DFT results

harmonic transition-state theory on RPBE//rev-vdW-DF2 predicts that the reaction Pt(CH3)3(Cp)* → Pt(CH2)(CH3)2(Cp)* + H* on Si-terminated PtSi(011) (axes b < a < c) precovered with 3.8 CH3 per nm² (1.58 nm² of surface per periodic cell) (remark: may be too fast, as any rise to the separated fragments isn't counted) has a log10 of the reaction probability per collision from the gas (300 °C, if the layer doesn't block it) of -22.3.

PBEsol on HSE06 geometries predicts that tungsten on the hafnium site in ordered Hf0.5Zr0.5O2 (space group Pc, monoclinic) (polar orthorhombic phase, Hf and Zr in alternate (001) planes, charge 0, spin 1, about C1 symmetry, nucleus: Hf with 7 O at 2.05 to 2.25 Å, 3.53 Å from the atom with the most spin) (remark: hardly checked against measurements for such a metal; the isotropic part lacks core polarization) has an isotropic ¹⁷⁷Hf hyperfine coupling a of 5.68 MHz and an axial ¹⁷⁷Hf hyperfine coupling b (A∥ = a + 2b) of 0.39 MHz.

r2SCAN+rVV10 on rescaled r2SCAN geometries predicts that oxygen at an interstitial site in ZrC (space group Fm-3m, cubic) (O on the C site with the host atom pushed off it, p(O2) = 1 bar, assuming no compound formation) (remark: not checked against measurements; beyond the dilute limit, so only a formal value) has a log10 of the solubility in O atoms per host atom (100 °C) of 15.1, a log10 of the solubility in O atoms per host atom (400 °C) of 6.9 and a log10 of the solubility in O atoms per host atom (800 °C) of 3.2.

r2SCAN meta-GGA predicts that an O atom (bonded to 4 In; to 3 In without the defect; 2.90 Å from the defect) at an O vacancy holding one H (charge -1; as H on metal; the missing O was bonded to 4 In; nearest metals In at 1.9 Å, In at 2.0 Å, In at 2.3 Å, In at 2.9 Å and Zn at 3.7 Å) in amorphous In-Zn oxide (In:Zn = 5:1) (remark: such values missed their lab check; a learned potential made the glass; it may ionize in a larger cell; metals trap two of the electrons, and in HSE06 such forms are almost never as stable as charge +1) has a quadrupole coupling C_Q of ¹⁷O of 3.61 MHz and a field-gradient asymmetry η of 0.30.

optB88-vdW//rev-vdW-DF2 gives AlH(CH3)* → AlH* + CH3* on Al/Ru-terminated RuAl(110) (remark: this method puts whole depositions too far uphill) a reaction energy (each species adsorbed separately) of 0.77 eV.

optB88-vdW//rev-vdW-DF2 gives dissociation of adsorbed cyclo[C(CH2CH3)(SiI)CHCHCHCH] into adsorbed cyclo[C(CH2CH3)(Si)CHCHCHCH] and adsorbed I on the Ni/Si-terminated NiSi(010) slab (axis convention b < a < c) (remark: not checked against measurements) a reaction energy (each species adsorbed separately) of -0.04 eV.

r2SCAN+rVV10 gives the reaction O-AlCl2* + H2O2 → O-AlCl(OOH)* + HCl (co-reactant's ligand exchange; following O-H* + AlCl3 → O-AlCl2* + HCl; the grafted Al is bonded to one O and one OH of the surface) on (101) face of α-cristobalite (SiO2) bearing 4.9 single silanols (≡Si–OH) per square nanometre (calculated in a cell of 1.63 square nanometers) a highest occupied level of the slab (after the step, with any gaseous product gone, relative to vacuum) of -7.39 eV, a lowest unoccupied level of the slab (after the step, with any gaseous product gone, relative to vacuum) of -2.02 eV and a change in the cell's outward dipole (after the step, with any gaseous product gone, from the surface before the step) of 0.46 e Å.

r2SCAN on r2SCAN+rVV10 geometries gives a Si atom (in C4H13N2Si; bonded to H and 2 N, and to Ti of the surface) of the adsorbed product of the step SiH(NMe2)3 → SiH(NMe2)2* + NMe2* on bare TiN(100) (coverage 0.86 per nm²) (remark: the program warned about the relaxation's electronic state; the product may have lower forms) a Bader charge of Si (ground state) of 1.73 e.

rev-vdW-DF2 predicts that dissociation of adsorbed CH3NH2 into adsorbed CH3 and NH2 on the Al-terminated (110) surface of D0₂₃ ZrAl3 (remark: this method missed its lab check) has an activation barrier from the adsorbed reactant of 1.73 eV and an energy of the transition state relative to the gas-phase reactant of 0.59 eV.

LC-ωPBE predicts that a threefold-coordinated As with a dangling bond, bonded to one As, one Ga and one In, near the interface of Al2O3 on the As-terminated In0.5Ga0.5As(001) surface (1.4 Å into the In0.5Ga0.5As from interface 2, the lower As-terminated (001) face of In0.5Ga0.5As against Al2O3, total charge 0, reaction: As• + HF → As-F + H) (remark: one path at one site in one model; the dangling bond's spin starts on another atom; not checked against measurements) has a reaction energy from separated reactants to separated products of 1.87 eV.

DD-RSH-CAM gives tantalum on the silicon site in hafnon (HfSiO4) a distance from the Ta atom to its nearest neighbour, O (charge -4) of 1.94 Å, a displacement of the Ta atom from the lattice site (charge -4) of 0.44 Å, a distance from the Ta atom to its nearest neighbour, O (charge -5) of 2.00 Å and a displacement of the Ta atom from the lattice site (charge -5) of 0.48 Å.

r2SCAN+rVV10//rev-vdW-DF2 predicts that the sublimation 1/2 Cu2(C6H6F9O3P)4(O2CCF3)2(s) → CuC14F21H12O8P2(g) (C6H6F9O3P has SMILES FC(F)(F)COP(OCC(F)(F)F)OCC(F)(F)F) (ordered representation of a disordered molecular crystal, in space group P21/c, primitive cell containing 2 formula units) (remark: the same calculation in rev-vdW-DF2 missed its lab check on differences between like compounds) has a static sublimation energy (no vibrations) of 212.6 kJ/mol and a sublimation enthalpy at 298 K of 207.5 kJ/mol.